With r2SCAN, at 300 K with vibrations, we obtain for hexagonal Pt$_3$W [P6$_3$/mmc] a phonon-corrected volume V at 300 K from the r2SCAN meta-GGA of 15.39 Å³/atom.
Calculations on Sc$_2$ZnO$_4$ spinel with r2SCAN yield a B$_0$ of 165 GPa.
With r2SCAN, we obtain for monoclinic Ni$_2$CaO$_4$ [P2/c] a maximum on-site magnetic moment of 1.60 μB, a saturation magnetisation μ_0M_s of 0.00 T and a ferromagnetic stabilization energy relative to the lowest competing magnetic order of -4 meV per magnetic atom.
With r2SCAN, we obtain for the (112) face of tetragonal Gd$_2$PbS$_4$ [I-42d] a surface formation energy of 0.58 J/m2.
With Boltzmann equation in PET-MAD, on a structure that the potential relaxed and DFT didn't, we obtain for hexagonal scandium aluminate (ScAlO$_3$) [P6$_3$/mmc] (temperature: 300) a directionally averaged lattice contribution to the thermal conductivity at 300 K (MLFF + BTE) of 22.10 W m-1 K-1, a lattice thermal conductivity (LTC) along the highest-LTC direction, MLFF-based BTE, 300 K of 25.16 W m-1 K-1, a LTC in the most thermally resistive direction at 300 K from the phonon Boltzmann equation with MLIP force constants of 15.99 W m-1 K-1, a lattice thermal conductivity anisotropy ratio κ$_{max}$/κ$_{min}$ at 300 K (BTE, machine-learned potential) of 1.57, an isotropic average of κ$_l$ at 300 K in the absence of isotopic disorder (MLFF-based Boltzmann transport calculation) of 22.21 W m-1 K-1 and a mean frequency-normalised phonon linewidth at 300 K from MLIP-based Boltzmann transport of 1.30 %.
With r2SCAN, we obtain for the (11-23) face of rhombohedral MoNb$_4$Ti$_2$Hf [R-3m] a surface formation energy of 2.26 J/m2.
Calculations on tetragonal PdIrMg$_4$ [I422] (spin-orbit: if heavy) with the bands' velocities (r2SCAN, with PBEsol's spin-orbit correction) yield a plasma frequency (r2SCAN, with any SOC correction) of 5.41 eV.
With HSE06, we obtain for orthorhombic copper selenite (CuSeO$_3$) [Pnma] (temperature: 300) (remark: without scattering by spins) a lattice thermal conductivity (LTC) along the highest-LTC direction, HSE06-BTE, 300 K of 3.39 W m-1 K-1, an average lattice thermal conductivity without isotope scattering at 300 K from the Boltzmann transport equation using HSE06 of 2.84 W m-1 K-1, a κ$_{lat}$ (a axis, 300 K, HSE06 BTE) of 2.97 W m-1 K-1, a lattice thermal conductivity along the b axis at 300 K from the Boltzmann transport equation with HSE06 of 3.39 W m-1 K-1 and a lattice thermal cond. κ$_{latt}$ ∥ c (T = 300 K, HSE06, Boltzmann eq.) of 2.08 W m-1 K-1.